{"compound": "Mo2Al", "space_group": "P-3m1", "method": "HSE", "Θ_D (elastic) [K]": 482.7}